Computed values

| Crystal | Case | Functional | Remark | Impurity segregation energy at its preferred segregation site, relative to its preferred site in bulk copper (negative if bound) [eV] |
|---|---|---|---|---|
| molybdenum at the symmetric [1-10] tilt boundary Σ3 (112) of fcc copper | 1.6 solute atoms/nm² | RPBE | the same calculation in r2SCAN missed its lab check | -0.15 |